Computed values

HSE06 on r2SCAN geometries predicts that an O atom (bonded to 1 In, 1 Ga and 1 Zn at 1.85 to 2.02 Å) in amorphous InGaZnO4 of low density (4.75 g/cm³) (defect-free, quenched sample 6) (remark: such values missed their lab check; a learned potential made the glass) has a quadrupole coupling C_Q of ¹⁷O of 5.78 MHz.
DFT-r2SCAN predicts that an O atom (bonded to 1 In and 2 Ga; 1.79 Å from the defect) at interstitial H (charge +1; as a hydroxyl; nearest metals Ga at 2.4 Å, In at 2.7 Å, In at 2.8 Å, Ga at 3.1 Å and Ga at 3.3 Å) in In-Ga-O in the amorphous phase (In:Ga at. ratio 1:1) (remark: such values missed their lab check; a learned potential made the glass) has a quadrupole coupling C_Q of ¹⁷O of 4.23 MHz and a field-gradient asymmetry η of 0.46.
DFT-r2SCAN predicts that an O atom (bonded to 1 In, 2 Ga and 1 Zn; to 2 In and 2 Ga without the defect; 3.39 Å from the defect) at an O vacancy (charge +2; the missing O was bonded to 1 In, 1 Ga and 1 Zn; nearest metals Zn at 2.4 Å, In at 2.5 Å, Ga at 2.8 Å, Zn at 3.1 Å and Zn at 3.3 Å) in amorphous In-Ga-Zn-O (In:Ga:Zn = 1:3:2) (remark: such values missed their lab check; a learned potential made the glass) has a quadrupole coupling C_Q of ¹⁷O of 2.88 MHz and a field-gradient asymmetry η of 0.43.
DFT-r2SCAN predicts that an O atom (bonded to 3 In; 3.98 Å from the defect) at an O vacancy holding one H (charge +1; as H on metal; the missing O was bonded to 3 In; nearest metals In at 2.1 Å, In at 2.2 Å, In at 2.4 Å, In at 3.1 Å and In at 3.2 Å) in amorphous In-Ga-Zn-O (In:Ga:Zn = 4:2:3) (remark: such values missed their lab check; a learned potential made the glass) has a quadrupole coupling C_Q of ¹⁷O of 4.52 MHz and a field-gradient asymmetry η of 0.18.
HSE06 on r2SCAN geometries gives an O atom (bonded to 3 Ga; 2.89 Å from the defect) at an O vacancy (charge 0; the missing O was bonded to 3 Ga; nearest metals Ga at 1.7 Å, Ga at 1.9 Å, Ga at 3.1 Å, Ga at 3.2 Å and Ga at 3.7 Å) in am-Ga2O3 (remark: such values missed their lab check; a learned potential made the glass; includes a lasting rearrangement of the glass) a quadrupole coupling C_Q of ¹⁷O of 5.61 MHz.
r2SCAN with semicore states gives an O atom (bonded to 2 In and 2 Zn at 2.00 to 2.21 Å) in amorphous In-Ga-Zn-O (In:Ga:Zn = 3:1:1) (sample 4, generated by quenching, no defect introduced) (remark: such values missed their lab check; a learned potential made the glass) a quadrupole coupling C_Q of ¹⁷O of 2.40 MHz.
LAK on r2SCAN geometries predicts that an O atom (bonded to 4 Zn; 3.81 Å from the defect) at interstitial H (charge +1; as a hydroxyl; nearest metals Zn at 2.4 Å, In at 2.8 Å, Zn at 2.8 Å, Zn at 2.8 Å and In at 2.9 Å) in amorphous In-Zn oxide (In:Zn = 1:5) (remark: such values missed their lab check; a learned potential made the glass; includes a lasting rearrangement of the glass) has a quadrupole coupling C_Q of ¹⁷O of -2.95 MHz.
LAK on r2SCAN geometries predicts that an O atom (bonded to 2 In and 1 Zn; 3.90 Å from the defect) at interstitial H (charge -1; as H on metal; nearest metals Ga at 1.7 Å, Ga at 1.8 Å, In at 2.7 Å, Zn at 3.0 Å and Ga at 3.3 Å) in amorphous In-Ga-Zn oxide (In:Ga:Zn = 2:1:2) (remark: such values missed their lab check; a learned potential made the glass; usually not the lowest form at this charge) has a quadrupole coupling C_Q of ¹⁷O of -4.37 MHz.